DFT results

Within transition-state theory on optB88-vdW//r2SCAN+rVV10, the reaction O-H* + MoCl5 → O-MoCl4* + HCl at a full inhibitor layer of benzotriazole (bound by benzotriazole + OH* → C6H4N3* + H2O; 2.1 per nm²), less one molecule per cell, on non-crystalline SiO$_2$ with 4.1 surface OH groups per square nanometer (lateral cell area 1.45 nm², under 10 Pa of gas) (remark: not checked against measurements; one patch of a glass that a learned potential made; the reference layer relaxed to a lower form; the slab has a lower form; with estimated vibrations) is found to have a Arrhenius activation energy of the reaction from the adsorbed state (400 °C) of 0.80 eV, a log10 of the rate constant of the reaction from the adsorbed state in s⁻¹ (400 °C) of 7.2, a log10 of the reverse rate constant in s⁻¹ (400 °C) of 10.6, a Arrhenius activation energy of desorption of the gaseous product (400 °C) of 0.19 eV, a log10 of the rate constant of desorption of the gaseous product in s⁻¹ (400 °C) of 12.9 and a log10 of the reaction probability per collision (400 °C) of -2.5.